Simulation summary

[DFT-LDA] tetragonal AgAlSiS4 [I-4]: hole mass (harmonic mean over directions) = 1.244 m_e
[hybrid DFT (HSE06)] tetragonal YRh2Sn [I4/mmm]: lowest optical phonon at the zone centre (negative if imaginary) = 122.4 cm⁻¹
[SCC-DFTB (tight binding)] hexagonal diamond Si [P63/mmc], -2% biaxial strain in the (11-20) plane: energy relative to the unstrained cell = 11.02 meV/atom, mean in-plane stress, positive in tension = -4.408 GPa
[hybrid DFT (HSE06)] V5Ru [Cmmm], +1.5% biaxial strain in the (100) plane: calculated band gap = 0.0 eV